First-principles data

1. amorphous SiO2 with 4.1 × 10¹⁴ F atoms/cm², etch step (*O)3SiF + HF(g) + HF(g) → (*O)2SiF2 + *OH + HF(g) (HF breaking the Si-O back bond, with a second HF as the proton's relay), site: Si, initial bonds: F 1.56 Å, O 1.61 Å, O 1.62 Å, O 1.64 Å, bond broken: 1.64 Å, cell area: 1.45 nm²: RPBE//r2SCAN+rVV10 (remark: r2SCAN+rVV10 missed its lab check on barriers; one patch of a glass that a learned potential made; one site of one small amorphous model; the surface is metastable, as it has a lower form) energy barrier from the adsorbed reactants to the transition state 0.90 eV, E(TS) − E(separated reactants) 0.97 eV, backward activation energy E_a,b (adsorbed products as reference) 2.26 eV, effective barrier (largest energy rise from an earlier to a later state along the pathway, including desorption) 0.97 eV
2. surface decomposition of CH2NH* to CHNH* + H* on the Al termination of NiAl(100): rev-vdW-DF2 (remark: not checked against measurements) reaction energy for separately adsorbed reactants and products -0.24 eV
3. anatase TiO2 (I41/amd), interstitial Fe, in the lowest form on its migration path: DFT-HSE06 (remark: the supercell may bias an open shell's anisotropy; not checked against measurements) P_min (q = +3, E_F at VBM), lowest principal value of the elastic dipole tensor P_ij (P > 0 for expansion) 12.2 eV, elastic dipole P_mid (intermediate eigenvalue, positive for outward expansion of the crystal), charge +3, E_F = VBM 17.5 eV, maximum eigenvalue of the elastic dipole tensor P_ij for q = +3 and E_F = E_VBM (positive = expansive) 22.0 eV
4. HCl adsorbed on CsCl-type RuSi(110), Ru/Si termination, Cl precoverage 8.2 nm⁻², lateral cell area: 0.97 nm²: r2SCAN+rVV10//rev-vdW-DF2 (remark: the same calculation in rev-vdW-DF2 missed its lab check on clean surfaces; the surface itself rearranges; the layer has a lower arrangement that the search missed; the search may have missed a lower arrangement of the layer; it binds differently on the clean surface) adsorption energy difference from the bare surface (positive if weaker) 0.11 eV
5. diamond (carbon), substitutional zirconium atom, charge -1, spin 1/2, about D2d symmetry, nucleus: C with 4 C at 1.54 to 1.55 Å, 4.37 Å from the atom with the most spin, mean of 8 alike: r2SCAN on HSE06 geometries Voronoi spin population of the atom 0.005 electrons
6. sapphire (alumina), complex of calcium incorporated on the aluminum sublattice and germanium incorporated on the aluminum sublattice, charge 0, atom: O with 2 Al at 1.84 to 1.89 Å, 1 Ge at 1.92 Å and 1 Ca at 2.33 Å, 1.9 Å from the defect: PBEsol ΔSCF on r2SCAN geometries (remark: such values missed their lab check) O 1s core-electron binding energy shift (ΔCEBE) relative to the pristine lattice -0.16 eV
7. TS for the homogeneous vapor-phase exchange of ligands that converts WO(CH3)3Cl and Al(CH3)3 into WO(CH3)4 and Al(CH3)2Cl, on the singlet potential energy surface: ωB97X-D3(BJ) forming Al–Cl bond length 3.31 angstrom, MBO of the forming Al–Cl bond 0.05
8. a-Ga-Zn-O (cation ratio Ga:Zn = 2:1), O atom (bonded to 2 Ga and 1 Zn; 3.68 Å from the defect) at interstitial H (charge -1; as H on metal; nearest metals Zn at 1.6 Å, Ga at 1.9 Å, Ga at 2.9 Å, Ga at 2.9 Å and Ga at 3.0 Å): HSE06 on r2SCAN geometries (remark: such values missed their lab check; a learned potential made the glass; usually not the lowest form at this charge) ¹⁷O C_Q 5.03 MHz
9. α-germanium, complex of a substitutional boron atom and a substitutional nitrogen atom, spin state with total moment 0 μB for defect charge 0 and 1 μB for defect charge -1: DD-r2SCAN + one-dimensional multiphonon theory with HSE06 coupling (remark: the pair isn't bound at some charges; from an extrapolated curve; other routes probably dominate; such values missed their lab check badly, and real capture can be far faster) direct nonradiative multiphonon hole capture cross section at T = 300 K, initial charge state -1 1.8e-18 cm²
10. a-Ga-Zn-O (cation ratio Ga:Zn = 5:1), O atom (bonded to 3 Ga; 3.09 Å from the defect) at an O vacancy with one H 2.2 Å away (charge -1; as H on metal; the missing O was bonded to 2 Ga and 1 Zn; the metals nearest to the vacant site are Ga at 1.6 Å, Ga at 1.7 Å, Zn at 2.4 Å, Ga at 3.0 Å and Ga at 3.1 Å): LAK on r2SCAN geometries (remark: such values missed their lab check; a learned potential made the glass; metals trap two of the electrons) ¹⁷O C_Q 3.41 MHz
11. a-Ga-Zn-O (cation ratio Ga:Zn = 1:2), Zn atom (bonded to 4 O; 3.85 Å from the defect) at an O vacancy (charge +2; the missing O was bonded to 2 Ga and 2 Zn; nearest metals Zn at 2.1 Å, Ga at 2.2 Å, Ga at 2.5 Å, Zn at 2.6 Å and Zn at 3.1 Å): DFT-r2SCAN (remark: such values missed their lab check; a learned potential made the glass; includes a lasting rearrangement of the glass) ⁶⁷Zn NMR quadrupolar coupling parameter C_Q 23.1 MHz, electric-field-gradient (EFG) asymmetry η 0.75
12. CH3OH(a) → CH2OH(a) + H(a) on Ru(0001) precovered with 1.3 1,5-COD/nm², 1.59 nm² cell, cod: 1,5-cyclooctadiene: harmonic transition-state theory on rev-vdW-DF2 (remark: this method missed its lab check on clean surfaces' barriers; any barrier to entering the layer is left out) base-10 logarithm of the reaction probability per incident gas molecule at 300 °C, if not blocked by the layer -4.4